Calculated properties

According to ωB97M-V//r2SCAN+rVV10 with a CCSD(T) cluster correction, the etch step (*Si)2(*SiH)Si(OH) + HBr(g) → (*Si)2(*SiH)SiBr + H2O(g) (HBr replacing OH) on Si(100)-(2×1), with one OH and one H on each dimer, and every OH on the same side of the row (1.18 nm² cell) (remark: not checked against measurements; a proton is already shared or passed in the adsorbed state; the surface is metastable, as it has a lower form) has an adsorption energy before reaction (negative if bound) of -0.37 eV.
According to HSE06-D3(BJ)//r2SCAN+rVV10, the reaction SiH3CH3(g) → SiH3* + CH3* (dissociative adsorption) at the two atoms of one dimer (bare Ge and bare Ge) on otherwise chlorine-covered germanium (001)-(2×1) surface (2.56 nm² cell) (remark: not checked against measurements) has an adsorption energy before reaction (negative if bound) of -1.04 eV and a reaction energy with the separated reactants as the zero of energy, to the product of -1.92 eV.